Calculations on wurtzite CdSe [No. 186] (at T = 300 K) with r2SCAN+rVV10 yield a 50% quantile of the κL-weighted phonon frequency distribution of 31 cm^-1 and a 90% quantile of the κL-weighted phonon frequency distribution of 80 cm^-1.

Calculations on AlInP2 [No. 115] (at T = 300 K) with DFT-r2SCAN yield a 50% quantile of the κL-weighted phonon frequency distribution of 56 cm^-1 and a 90% quantile of the κL-weighted phonon frequency distribution of 154 cm^-1.